## tetragonal FePt$_4$Co$_2$Ni (P-4m2, tetragonal)
LDA results
remark: doubtful: it includes the strain energy of another functional's geometry
energy of mixing from FePt4Ni3 and FePt4Co3 in the P-4m2 structure: 0.296 meV/atom